Simulation summary

Crystal; Symmetry; Functional; Remark; Highest optical phonon frequency at Γ [cm-1]
TaNb7 intermetallic; I4/mmm, No. 139; r²SCAN; without LO-TO splitting; 214
Hf5Au3 intermetallic; P4/mmm, No. 123; HSE; without LO-TO splitting; 162
Cu7Pb intermetallic; I4/mmm, No. 139; GGA-PBEsol; without LO-TO splitting; 232
Cu2HgSiSSe3; Cm, No. 8; PET-OMat-S (machine-learned potential); without LO-TO splitting; 443
Mg2Co2Ga intermetallic; Immm, No. 71; PET-OMat-S (machine-learned potential); without LO-TO splitting; 292
Sb2Ga3P4As; R3m; PET-OMAD-S (machine-learned potential); without LO-TO splitting; 366
SrPtCuZn; R3m; PET-OMat-S (machine-learned potential); without LO-TO splitting; 210
Nd2MnReGa2 intermetallic; P-4m2, No. 115; PET-OMat-S (machine-learned potential); without LO-TO splitting; 207
NpAl3; Pm-3m; LDA; "not the ground state; without LO-TO splitting"; 287
NbWOs6 intermetallic; P-3m1, No. 164; PET-OMat-S (machine-learned potential); without LO-TO splitting; 214
AgNCO; R3m; PET-MAD-S 1.6 (machine-learned potential); without LO-TO splitting; 2192
In7Zn5 intermetallic; Pmm2, No. 25; PET-MAD-S 1.6 (machine-learned potential); without LO-TO splitting; 166